{"compound": "Bi6Cu2SiGeSe14", "space_group": "No. 143", "method": "HSE06", "remark": "doubtful: it includes the strain energy of another functional's geometry", "mixing energy relative to Bi3CuSiSe7 and Bi3CuGeSe7 in the P63 structure [meV per atom]": 0.163}